Computed values

## cubic Rh in Fm-3m, C bound to a monovacancy, carbon with 5 Rh in its first coordination shell
r²SCAN results
energy quantum of the softest of the three localised carbon vibrations with the host held fixed: 51 meV
C vibrational energy ħω (middle of three modes, frozen host lattice): 78 meV
highest C vibrational frequency ħω in the rigid-lattice approximation: 78 meV

## orthorhombic TiSi2 in Fddd, V_Ti–C complex, carbon with 4 Si in its first coordination shell
r²SCAN results
energy quantum of the softest of the three localised carbon vibrations with the host held fixed: 45 meV
C vibrational energy ħω (middle of three modes, frozen host lattice): 70 meV
highest C vibrational frequency ħω in the rigid-lattice approximation: 72 meV